{"formula": "As1 Bi2 Sb5 Ti4", "sg": "#38", "case": "biaxially strained by +2.4% in the (010) plane", "xc": "DFT-r2SCAN", "volume per atom [Å3/atom]": 22.5}